Compound & System & Functional & Remark & Isotropic hyperfine interaction constant of the ¹⁷O nucleus [MHz] & ¹⁷O HFC tensor principal value of least magnitude [MHz] & ¹⁷O hyperfine tensor eigenvalue of second-largest magnitude [MHz] & ¹⁷O hyperfine tensor eigenvalue of greatest magnitude [MHz] \\
\hline
amorphous 1:4:1 indium-gallium-zinc oxide & O atom (neighbours Ga at 1.78 Å (which has 3 O), Zn at 1.94 Å (5 O), Zn at 2.03 Å (5 O); 3.08 Å from the defect) at an O vacancy holding one H (charge 0; as H on metal; the missing O was bonded to 1 In and 2 Ga; nearest metals Ga at 1.7 Å, In at 2.2 Å, Ga at 2.9 Å, Ga at 3.2 Å and Ga at 3.6 Å) & r2SCAN & not checked against measurements; a learned potential made the glass; it may ionize in a larger cell; this form is never the stable one in HSE06 & -42.1 & -25.4 & -25.6 & -75.4 \\
a-Ga-Zn-O (cation ratio Ga:Zn = 1:5) & O atom (neighbours Zn at 1.94 Å (which has 3 O), Zn at 1.95 Å (4 O), Zn at 1.98 Å (4 O), Zn at 2.02 Å (4 O); 2.9 Å from the defect) at an O vacancy holding one H (charge 0; as H on metal; the missing O was bonded to 1 Ga and 2 Zn; nearest metals Ga at 1.6 Å, Zn at 1.9 Å, Zn at 1.9 Å, Zn at 2.9 Å and Ga at 3.2 Å) & HSE06 on r²SCAN geometries & not checked against measurements; a learned potential made the glass; it may ionize in a larger cell; this form is never the stable one in HSE06 & -55.7 & -44.8 & -45.0 & -77.3 \\
amorphous Ga-Zn oxide (Ga:Zn = 1:1) & O atom (neighbours Ga at 1.87 Å (which has 4 O), Ga at 1.88 Å (3 O), Ga at 1.91 Å (4 O); 3.26 Å from the defect) at an O vacancy holding one H (charge 0; as H on metal; the missing O was bonded to 1 Ga and 2 Zn; nearest metals Zn at 1.6 Å, Ga at 1.9 Å, Zn at 1.9 Å, Ga at 3.3 Å and Ga at 3.4 Å) & LAK on r²SCAN geometries & not checked against measurements; a learned potential made the glass; this form is never the stable one in HSE06 & -121 & -109 & -110 & -145 \\
a-In-Zn-O (cation ratio In:Zn = 5:1) & O atom (neighbours In at 2.13 Å (which has 5 O), In at 2.13 Å (6 O), In at 2.17 Å (4 O), Zn at 2.21 Å (5 O); 2.9 Å from the defect) at an O vacancy with one H 2.3 Å away (charge 0; as H on metal; the missing O was bonded to 3 In; the metals nearest to the vacant site are In at 1.9 Å, In at 2.1 Å, In at 2.2 Å, In at 2.9 Å and In at 3.3 Å) & LAK on r²SCAN geometries & not checked against measurements; a learned potential made the glass; it may ionize in a larger cell; this form is never the stable one in HSE06 & -43.0 & -34.3 & -34.6 & -60.0 \\
a-InGaZnO₄ at a low density of 5.53 g/cm³ & O atom (neighbours Ga at 2.01 Å (which has 4 O), In at 2.08 Å (3 O), In at 2.16 Å (5 O), In at 2.16 Å (5 O); 4.01 Å from the defect) at an O vacancy holding one H (charge 0; as H on metal; the missing O was bonded to 2 In, 1 Ga and 1 Zn; nearest metals Ga at 1.8 Å, In at 2.0 Å, In at 2.5 Å, Zn at 2.6 Å and In at 3.2 Å) & HSE06 on r²SCAN geometries & not checked against measurements; a learned potential made the glass; this form is never the stable one in HSE06 & -64.6 & -50.2 & -50.5 & -93.0 \\
amorphous 1:1:4 indium-gallium-zinc oxide & O atom (neighbours Ga at 1.85 Å (which has 4 O), Zn at 1.94 Å (4 O), In at 2.05 Å (2 O); 3.57 Å from the defect) at an O vacancy holding one H (charge 0; as H on metal; the missing O was bonded to 1 In and 2 Zn; nearest metals Zn at 1.8 Å, Zn at 1.9 Å, In at 2.5 Å, Zn at 2.8 Å and In at 3.0 Å) & r2SCAN & not checked against measurements; a learned potential made the glass; this form is never the stable one in HSE06 & -43.0 & -23.4 & -23.5 & -82.1 \\
amorphous Ga-Zn oxide (Ga:Zn = 5:1) & O atom (neighbours Ga at 1.88 Å (which has 5 O), Ga at 1.89 Å (3 O), Zn at 2.01 Å (4 O); 2.89 Å from the defect) at an O vacancy (charge +1; the missing O was bonded to 3 Ga; nearest metals Ga at 1.9 Å, Ga at 2.1 Å, Ga at 2.9 Å, Ga at 3.0 Å and Zn at 3.5 Å) & LAK on r²SCAN geometries & not checked against measurements; a learned potential made the glass; this form is never the stable one in HSE06 & -49.8 & -38.5 & -38.7 & -72.2 \\
a-In-Ga-O (cation ratio In:Ga = 1:5) & O atom (neighbours Ga at 1.86 Å (which has 4 O), Ga at 1.98 Å (5 O), In at 2.17 Å (6 O); 2.86 Å from the defect) at an O vacancy with one H 3.0 Å away (charge 0; as H on metal; the missing O was bonded to 3 Ga; the metals nearest to the vacant site are Ga at 1.6 Å, Ga at 1.8 Å, Ga at 2.2 Å, Ga at 3.5 Å and Ga at 3.5 Å) & LAK on r²SCAN geometries & not checked against measurements; a learned potential made the glass; this form is never the stable one in HSE06 & -66.0 & -47.0 & -48.0 & -103 \\
amorphous 1:2:1 indium-gallium-zinc oxide & O atom (neighbours Ga at 1.85 Å (which has 3 O), Zn at 1.90 Å (4 O), In at 2.05 Å (5 O); 3.2 Å from the defect) at an O vacancy holding one H (charge 0; as H on metal; the missing O was bonded to 2 Ga and 1 Zn; nearest metals Zn at 1.7 Å, Ga at 1.9 Å, Ga at 1.9 Å, Ga at 3.1 Å and Zn at 3.3 Å) & HSE06 on r²SCAN geometries & not checked against measurements; a learned potential made the glass; it may ionize in a larger cell; this form is never the stable one in HSE06 & -92.0 & -80.0 & -81.0 & -113 \\